First-principles data

SrCoSi in P4/nmm by PBEsol → cell volume per atom 22 Å³ per atom
Fe7Ni8Si8 in F-43m by r2SCAN → cell volume per atom 14 Å³ per atom
alpha-sodium aluminate by r2SCAN → cell volume per atom 9 Å³ per atom
copper metavanadate in P-1 by r2SCAN+U → cell volume per atom 12 Å³ per atom